* atomic F adsorbate on non-crystalline SiO2 with 4.1 OH per nm², areal density of adsorbates: 0.69 nm⁻²: r²SCAN+rVV10 (remark: one small patch, and a learned potential made the glass; the surface is metastable, as it has a lower form; a bond of the surface opens) shortest interfacial F-Si bond, adsorbate F to substrate Si 1.59 angstrom